Computed values

According to r2SCAN, InY3N2 (P63/mmc) has a mean atomic volume of 18.9 A^3/atom.